Simulation summary

- zinc-blende SiGe (#216), Ga(Si)-H(i) associate, an ordered alloy, charge -1, spin 1/2, about Cs symmetry, nucleus: Si with 4 Ge at 2.38 to 2.40 Å, 8.23 Å from the atom with the most spin: PBEsol on HSE06 geometries (remark: this charge is never the stable one; probably depends on the cell's size; the isotropic part lacks core polarization) ²⁹Si isotropic hf coupling (Axx + Ayy + Azz)/3 -13.6 MHz, anisotropic HF interaction constant b for ²⁹Si (defined by A∥ = a + 2b) -0.62 MHz
- surface-hydroxylated (0001) α-Al2O3 (areal density of bridging OH = 15.3 nm⁻²), Cl atom (in Cl2Zr; bonded to Zr; one of 2 alike) of the adsorbed product of the step O-H* + O-ZrCl3* → (O)2ZrCl2* + HCl (earlier: ZrCl4 binds at O-H and loses Cl as HCl), coverage 0.73 per nm²: PBEsol ΔSCF on r2SCAN+rVV10 geometries (remark: not checked against measurements; the product may have lower forms) Cl 2p3/2 core-electron binding energy shift (ΔCEBE) relative to Cl bound to Zr in an isolated ZrCl4 molecule -3.39 eV
- C replacing O near the interface of an amorphous HfO2 layer on amorphous InGa3Zn2O8, 6.8 Å into the amorphous InGa3Zn2O8 from interface 2: HISS (remark: one site in one model; shallow levels aren't counted; the defect moves or rebonds away from this site; includes a wider rearrangement of the stack) preferred charge state for a Fermi level at the valence band top of amorphous InGa3Zn2O8 6 e, equilibrium charge state at EF = EC in a-InGa3Zn2O8 -2 e
- hexagonal Hf (#194), vacancy-assisted zirconium migration, on Hf's site, paired with a vacancy of Hf: RPBE on r2SCAN geometries (remark: the same calculation in r2SCAN missed its lab check on differences between solutes) activation energy for diffusion including vacancy formation, thermal equilibrium vacancies 3.20 eV, diffusion activation energy at constant vacancy concentration 0.95 eV
- AlAs, Te(As)-H(i) associate, in its lowest form at each charge: HSE06 (remark: not checked against measurements) isotropic elastic dipole in charge state 0 (positive for lattice expansion) 5.6 eV
- zinc-blende BN, O(N)-H(i) associate, charge +1, spin 1/2, about C3v symmetry, nucleus: N with 4 B at 1.51 to 1.57 Å, 2.05 Å from the atom with the most spin, mean of 3 alike: r2SCAN on HSE06 geometries (remark: this charge is never the stable one; in a test radical the isotropic part was over 25% off the all-electron value) isotropic ¹⁴N hfcc 3.98 MHz, dipolar hyperfine coupling T of ¹⁴N (A∥ = A_iso + 2T) 2.89 MHz
- amorphous oxide with a metal composition of In:Ga:Zn = 3:1:1, O atom (bonded to 4 In; 3.53 Å from the defect) at an O vacancy (charge +2; the missing O was bonded to 4 In; nearest metals In at 2.2 Å, In at 2.5 Å, In at 2.6 Å, In at 2.7 Å and In at 3.1 Å): r2SCAN (remark: such values missed their lab check; a learned potential made the glass; the sign means little, as η is near 1) ¹⁷O quadrupolar coupling constant C_Q 3.41 MHz, quadrupole asymmetry parameter η 0.90
- monoclinic HfO2(-111) hydroxylated to 2.3 bridged and 2.3 terminal OH groups/nm², O atom (in C2CoNO3; bonded to N) of the adsorbed product of the step Co(CO)3(NO) → Co(CO)2(NO)* + CO, coverage 0.76 per nm²: PBEsol ΔSCF on r2SCAN+rVV10 geometries (remark: its lab check passed, but had no case like this; the product may have lower forms; less sure, as electrons probably drifted into a level that the hole pulls down) BE(O 1s) relative to E_vac of the surface prior to adsorption (single-line experimental calibration) 538.48 eV, O 1s relative binding energy (substrate line set to zero) 3.13 eV
- an O vacancy with added 2 H near the interface of Hf0.5Zr0.5O2/SiO2 on Si(001), 0.1 Å into the amorphous Hf0.5Zr0.5O2 from interface 2, the first interface of SiO2 with Hf0.5Zr0.5O2: HSE06 (remark: one site in one model; includes a wider rearrangement of the stack; not checked against measurements) total detachment energy of 2 H to free atoms at unchanged charge state 0 5.61 eV, dissociation energy into 2 free H atoms, Fermi level at the CBM of Si 5.61 eV
- zircon-type ZrSiO4, N(O)-P(Si) associate, charge -1, spin 1/2, about C1 symmetry, nucleus: O with 1 Si at 1.61 Å and 2 Zr at 2.19 to 2.22 Å, 2.22 Å from the atom with the most spin: PBEsol on HSE06 geometries (remark: this charge is never the stable one) isotropic ¹⁷O HFCC 5.10 MHz, anisotropic part b of the ¹⁷O hyperfine interaction (A∥ = a_iso + 2b) -0.77 MHz, atomic spin population (Voronoi partitioning) 0.025 electrons
- hexagonal TaN (#187), I(i) diffusion, at rest I takes a site of N and pushes that atom out: r2SCAN+rVV10 on rescaled r2SCAN geometries (remark: not checked against measurements; the small cell strains the interstitial, raising its energy; the small cell strains the saddle, raising its energy; a lower path may have been missed) migration energy Em within the (001) plane excluding ZPE 5.91 eV, energy barrier to diffusion parallel to the (001) plane with zero-point vibrational energy from r2SCAN 5.89 eV
- Si3N4 on the polar planes of Al0.25Ga0.75N, Si atom (bonded to 3 N at 1.73 to 1.77 Å and 1 Si at 2.64 Å; 1.3 Å from the defect's centre; 3.3 Å into the amorphous Si3N4 from the interface at the N face (000-1) of Al0.25Ga0.75N) at an N vacancy (charge -1; 4.0 Å into the amorphous Si3N4 from the interface at the N face (000-1) of Al0.25Ga0.75N) in a stack: r2SCAN ΔSCF on HSE06 geometries (remark: atoms' shifts narrowly missed their lab check; one small model of the interface; a bond of the stack has broken; the frozen core made Si's shifts 12% too large in test molecules) ΔEB(Si 2p) referenced to the average line position inside the a-Si3N4 layer without the defect -1.63 eV
- hydroxylated hexagonal La2O3(0001), with 10.0 OH per nm², reaction O-H* + Si2Cl6 → O-Si(SiCl3)Cl2* + HCl (first ligand exchange; SiCl3 = trichlorosilyl), 1.20 nm² cell: ωB97M-V//r2SCAN+rVV10 (remark: r2SCAN+rVV10 missed its lab check on barriers; a higher saddle may lie on the way; a lower path may exist; the products lie above the transition state; the saddle covers only part of the step; the saddle may be that of another motion) Ea from an intermediate 0.10 eV, ETS relative to separated reactants -2.59 eV
- tetragonal Ti2N (#136), (100) slab, anti-rutile-type structure, 19.7 Å slab, with a stepped cut in a cell of 3.02 × 9.87 Å, on one of the slab's two faces, for the Ti atom 2.38 Å below the outermost atom: r2SCAN (remark: r2SCAN probably overstates the clean faces' magnetism) Bader charge 0.95 e, minimum Ti-N distance 2.086 angstrom, atomic magnetic moment 0.08 Bohr magnetons
- interstitial B inside the layer in free-standing monolayer InSe: HSE06 (remark: the same atoms are lower as another defect; not checked against measurements) binding energy of the free neutral atom to the sheet (positive if bound) 2.35 eV
- monoclinic Ga2O3, N(O)-Zn(Ga) associate, charge +3, spin 1/2, on the Ga site with 4 O at a mean 1.84 Å and the O site with 3 Ga at a mean 1.91 Å, about Cs symmetry, nucleus: O with 3 Ga at 1.81 to 1.95 Å, 3.04 Å from the atom with the most spin: PBEsol on HSE06 geometries isotropic ¹⁷O HFCC -5.84 MHz, anisotropic part b of the ¹⁷O hyperfine interaction (A∥ = a_iso + 2b) -2.75 MHz, ¹⁷O NQCC 6.50 MHz, atomic spin population (Voronoi partitioning) 0.014 electrons
- amorphous ternary oxide containing indium and zinc in a mole ratio of 1 to 1, In atom (bonded to 5 O; 3.35 Å from the defect) at an O vacancy (charge +2; the missing O was bonded to 1 In and 2 Zn; nearest metals Zn at 2.1 Å, Zn at 2.1 Å, In at 2.5 Å, In at 3.4 Å and Zn at 3.5 Å): HSE06 on r2SCAN geometries (remark: such values missed their lab check, which had only other elements; a learned potential made the glass) QCC C_Q for In-115 -133 MHz
- tetragonal TiTaN2 (#141), Zn(Ti) defect, an ordered alloy: r2SCAN (remark: not checked against measurements) dissolution energy of Zn with elemental bulk Zn and Ti as reference states 3.33 eV
- amorphous ternary oxide containing gallium and zinc in a mole ratio of 1 to 1, O atom (bonded to 1 Ga and 3 Zn; 2.67 Å from the defect) at an O vacancy with one H 2.2 Å away (charge -1; as H on metal; the missing O was bonded to 2 Ga and 2 Zn; the metals nearest to the vacant site are Ga at 1.4 Å, Ga at 1.6 Å, Zn at 2.1 Å, Zn at 2.6 Å and Zn at 2.7 Å): r2SCAN (remark: such values missed their lab check; a learned potential made the glass; metals trap two of the electrons) ¹⁷O quadrupolar coupling constant C_Q 2.57 MHz, quadrupole asymmetry parameter η 0.56
- gas-phase reaction RhCl2F + HF → RhClF2 + HCl: ωB97X-D3(BJ) r(Rh–F) for the bond formed in the first product 1.81 angstrom, Mayer bond order (MBO) of the newly formed Rh–F bond in the first product 0.84, Hirshfeld charge q(Rh) in the first product 0.65 e, newly formed H–Cl bond distance in product 2 1.28 angstrom, MBO(H–Cl) for the new bond in the second product 0.99
- amorphous ternary oxide containing indium and gallium in a mole ratio of 3 to 1, O atom (neighbours In at 2.09 Å (which has 5 O), In at 2.16 Å (6 O), In at 2.21 Å (5 O); 2.58 Å from the defect) at interstitial H (charge -1; as H on metal; nearest metals In at 1.7 Å, In at 2.0 Å, In at 3.0 Å, In at 3.3 Å and In at 3.4 Å): r2SCAN (remark: not checked against measurements; a learned potential made the glass; usually not the lowest form at this charge; without the cell's charged background, about 0.2 eV higher per unit of positive charge; with the core hole its sign may differ) O 1s binding energy shift in the initial-state approximation, relative to the O mean in the pristine film -0.02 eV, O 1s BE shift (initial state only, same atom, defective minus pristine) -0.46 eV
- cubic GaP (#216), H_i at the Ga-terminated core of the 30° Shockley partial, Burgers vector 1/6⟨112⟩, line along ⟨110⟩, glide plane (111), core structure: glide set, with its core atoms paired along the line, one defect per 15.4 Å of line: dielectric-dependent r2SCAN hybrid on r2SCAN geometries (remark: the same calculation in r2SCAN missed its lab check in Si; includes the potential of a charged line, which depends on the cell) Eb to the dislocation (q = +1, Eb > 0 attractive) 1.69 eV
- initially bare Mo(100), then modified (added Cl: 5.1 per nm²), recoil ejection of MoCl from the surface, kick along the outward normal to the group MoCl as a whole with ligands that it shared with its neighbours, which has 9 Mo-Mo and 1 Cl-Mo bonds to the surface and whose Mo lies 2.12 Å below the highest atom, 0.79 nm² cell at 0 K, one trajectory after a recoil of 8.187 eV: r2SCAN molecular dynamics height gain of the MoCl after 15.91 fs 0.53 angstrom, height gain of the MoCl after 33.62 fs 1.05 angstrom, height gain of the MoCl after 53.78 fs 1.56 angstrom, height gain of the MoCl after 76.45 fs 2.04 angstrom, height gain of the MoCl after 105.03 fs 2.55 angstrom, height gain of the MoCl after 135.85 fs 3.02 angstrom
- cubic HfN (#225), self-supporting film (orientation (110), thickness 0.48 nm), 3 atomic layers: r2SCAN (remark: magnetic here, unlike the bulk, perhaps spuriously) relaxed interlayer spacing d_1,2 (layers numbered from the top) 1.526 angstrom, relaxed interlayer spacing d_2,3 (layers numbered from the top) 1.526 angstrom